compound, symmetry, method, distance to the next valence band [eV]
CuNd2RbS3Se, Cmcm, r2SCAN+rVV10, 0.12
Ca2CeThP4, P2/m, r2SCAN+rVV10, 0.00
As2O7Ti, C2/c, r²SCAN, 0.00
double perovskite Ba2InO6Ta, -, r²SCAN, 0.00